[r2SCAN] CrFe₃AgSe₅ (Cm): density ρ = 5.46 g cm⁻³, formation energy with respect to competing phases = 98 meV atom⁻¹, crystal binding energy relative to isolated atoms = 3.68 eV per atom
[PBE] CrMnSe₂ (P-3m1): density ρ = 5.99 g cm⁻³, formation energy with respect to competing phases = 102 meV atom⁻¹, crystal binding energy relative to isolated atoms = 3.67 eV per atom, total density of states (TDOS) at E_F = 0.59 per eV per atom